DFT results

1. Ga3 In1 P1 Sb3 in Amm2, orthorhombic, -3% (100) biaxial strain: TASK (remark: doubtful) imaginary part of the refractive index at 589 nm 0.407